compound, space group, system, functional, remark, result
monoclinic AgZn₄, C2/m, "(001)-oriented surface, 11.0 Å thick film", HSE12s, doubtful, work function 4.02 eV
orthorhombic NbRuRhPt, Pmmm, "neutral rhodium vacancy, supercell of 32 atoms", DFT-r2SCAN, -, "avg. 1NN radial relaxation around the defect (+ outward, − inward) -0.033 angstrom; maximum host-atom displacement 0.069 angstrom"
AuCu2InS4, I-42m, "neutral Au vacancy, 32-atom cell, from the pure elements", DFT-PBEsol, -, formation energy E_f 0.91 eV
tetragonal Ir₄Ni, I4/m, "(100)-oriented surface, 6.0 Å thick film", vdW-DF-cx, doubtful: it includes the strain energy of another functional's geometry, surface energy γ 3.78 J m⁻²
NaSnF2Br, P21/m, "(010) surface, 8.1 Å film", DFT-PBEsol, -, surface energy γ 0.21 J m⁻²
monoclinic ordered NaSn₀.₅Ge₀.₅F₂Br, Pm, -, rev-vdW-DF2, -, computed bandgap energy 3.32 eV
tetragonal Fe₃Al₅, P4/mmm, "(110)-oriented surface, 4.1 Å thick film", DFT-PBEsol, -, magnetic moment per atom 0.69 μB/atom
YTlGeBr₆, -, "slab model of the (11-20) surface, ≈14-Å-thick layer with the outermost Br substituted by Cl, indices in the ordered crystal's lattice basis", DFT-HSE06, -, ionization energy 6.84 eV